Calculated properties

Formula & Symmetry & Case & Functional & Remark & Angle at the hydrogen atom between its bonds to C and Mg [°] \\
\hline
cubic C & Fd-3m & magnesium–hydrogen defect pair (Mg$_\text{C}$–H$_\text{i}$), charge 0, Cs symmetry, atom: the defect's H, with 1 C and 1 Mg as neighbours & r2SCAN & may depend on the cell's size and k-points & 144 \\